DFT results

Calculations on Au2Cs3I [No. 123] with DFT (r2SCAN) yield a lowest ω_opt(Γ) (< 0 if imaginary) of 27.77 cm⁻¹.
With rVV10, we obtain for antimony trisulfide [No. 14] (biaxial ε_∥ = -0.8%, (010) plane) (remark: without LO-TO splitting) a top zone-centre optical mode of 320 cm⁻¹.
With WC, we obtain for beryllium oxide [No. 87] a computed E_g^dir of 6.390 eV. As measured, BeO (P63mc) has a band gap of 10.6 eV.
With vdW-DF2, we obtain for Ba2NF [No. 166] (biaxial ε_∥ = +0.8%, (0001) plane) a mean atomic volume of 24.7 Å³ per atom.